r²SCAN+rVV10 gives the reaction SiH2* → SiH* + H* (decomposition of an adsorbed fragment; the group's H moves to a surface Si atom that is two bonds from its site) bridging the two atoms of one dimer (Si and Si) on otherwise clean Si(001)-2×1 with one C atom in the nearest like top site not bonded to the site (A = 2.36 nm² per surface cell) (remark: the path was followed in a higher electronic state) a zero-point correction to the reaction energy of -0.02 eV. r²SCAN-D4//PBE0-D3(BJ) gives the gas-phase reaction GaI3 → GaI2 + I (remark: not checked against measurements) a bond dissociation enthalpy at 298 K of 257.5 kJ/mol.